Calculated properties

RuMnCaO6 [P312, trigonal] by r2SCAN+U → electrons per atom (filled shells, Mn 3d) 4.8, band centre from the Fermi level (filled shells, Mn 3d) -4.25 eV, electrons per atom (filled shells, Ru 4d) 5.4, band centre from the Fermi level (filled shells, Ru 4d) -4.82 eV, electrons per atom (filled shells, O 2p) 4.9, band centre from the Fermi level (filled shells, O 2p) -3.20 eV
K2SiO2N2H4 [P2_1/c, monoclinic] by r²SCAN → electrons per atom (filled shells, K 3p) 6.0, band centre from the valence band top (filled shells, K 3p) -12.02 eV, electrons per atom (filled shells, Si 3p) 1.1, band centre from the valence band top (filled shells, Si 3p) -3.69 eV, electrons per atom (filled shells, O 2p) 5.2, band centre from the valence band top (filled shells, O 2p) -1.35 eV
Co2TeO3F2 [Pnma, orthorhombic] by r2SCAN+U → electrons per atom (filled shells, Co 3d) 7.2, band centre from the valence band top (filled shells, Co 3d) -2.37 eV, electrons per atom (filled shells, Te 5s) 1.4, band centre from the valence band top (filled shells, Te 5s) -8.25 eV, electrons per atom (filled shells, Te 5p) 1.9, band centre from the valence band top (filled shells, Te 5p) -4.50 eV
IrTiScO6 [P-31c, trigonal] by r²SCAN → electrons per atom (filled shells, Sc 3d) 1.1, band centre from the valence band top (filled shells, Sc 3d) -4.23 eV, electrons per atom (filled shells, Ti 3d) 1.9, band centre from the valence band top (filled shells, Ti 3d) -4.62 eV, electrons per atom (filled shells, Ir 5d) 6.4, band centre from the valence band top (filled shells, Ir 5d) -4.50 eV